Task: estimate the BLYP result for v_Pb^{0} (site 2 of 2) in ordered PbHf0.5Ti0.5O3 (space group No. 8) (simulation box of 30 atoms).
Answer: calculated widest gap near the Fermi level 2.792 eV and calculated gap between filled and empty levels 0.000 eV

Q: What does HSE06 give for ordered Cd0.25Zn0.75S0.75Se0.25 (space group No. 156)?
A: The calculated widest gap near the Fermi level is 2.490 eV and the calculated gap between filled and empty levels is 2.490 eV.

Q: What does r²SCAN+rVV10 give for v_Mg^{0} in LiMgFeO3 (space group No. 5) (simulation box of 36 atoms)?
A: The calculated widest gap near the Fermi level is 0.518 eV and the calculated gap between filled and empty levels is 0.518 eV.

Task: estimate the BEEF-vdW result for Ag_i^{0} in FrAg3S2 (space group No. 164) (simulation box of 36 atoms) (remark: doubtful: the moment doesn't fit the electron count, so bands are partly filled on this k-mesh).
Answer: calculated widest gap near the Fermi level 1.054 eV and calculated gap between filled and empty levels 0.000 eV

Q: What does r²SCAN+rVV10 give for v_Hg^{0} in Hg2NiTeO6 (space group No. 148) (simulation box of 40 atoms) (remark: not the ground state)?
A: The calculated widest gap near the Fermi level is 0.671 eV and the calculated gap between filled and empty levels is 0.000 eV.

Q: What does SOGGA give for FrSrF3 (space group No. 221)?
A: The calculated widest gap near the Fermi level is 5.853 eV and the calculated gap between filled and empty levels is 5.853 eV.

Task: estimate the DD-RSH-CAM result for Mg2Cd2Zn3O7 (space group R3m).
Answer: calculated widest gap near the Fermi level 2.919 eV and calculated gap between filled and empty levels 2.919 eV

Q: What does revM06 give for Sc2InN3 (space group No. 10)?
A: The calculated widest gap near the Fermi level is 3.653 eV and the calculated gap between filled and empty levels is 3.653 eV.

Task: estimate the HSE06 result for ordered Sn0.125Si0.875C (space group No. 42).
Answer: calculated widest gap near the Fermi level 2.173 eV and calculated gap between filled and empty levels 2.173 eV

Task: estimate the DD-RSH-CAM result for CdSnSiO5 (space group No. 15).
Answer: calculated widest gap near the Fermi level 5.988 eV and calculated gap between filled and empty levels 5.988 eV

Q: What does vdW-DF3-opt1 give for ordered In0.6Al0.4As (space group No. 119)?
A: The calculated widest gap near the Fermi level is 0.222 eV and the calculated gap between filled and empty levels is 0.222 eV.

Q: What does rVV10 give for Ge_As in arsenic trioxide (space group No. 5) (substitution level 1/12)?
A: The calculated widest gap near the Fermi level is 2.400 eV and the calculated gap between filled and empty levels is 0.473 eV.
As measured, undoped As2O3 (phase not stated) has a band gap of 4.0 eV.